Simulation summary

ωB97M-V//ωB97X-D3(BJ) gives gaseous VCl3(OSiMe3)⁻ (anion of: trichloro(trimethylsiloxo)vanadium) a ground-state multiplicity of 3.
r2SCAN molecular dynamics gives the recoil ejection of Hf from the surface of bare monoclinic HfO2(-111) (kick along the outward normal to the Hf atom, which has 6 Hf-O bonds to the surface and lies 0.91 Å below the highest atom, 1.31 nm² cell at 0 K, one trajectory after a recoil of 17.38 eV, the departing fragment being the kicked atoms with any ligands that hung on them, less any that have broken away) a Δz(t = 13.65 fs) of the outgoing fragment of 0.58 Å, a Δz(t = 25.26 fs) of the outgoing fragment of 1.02 Å, a Δz(t = 41.1 fs) of the outgoing fragment of 1.55 Å, a Δz(t = 58.99 fs) of the outgoing fragment of 2.06 Å, a Δz(t = 78.66 fs) of the outgoing fragment of 2.51 Å and a Δz(t = 108.3 fs) of the outgoing fragment of 3.04 Å.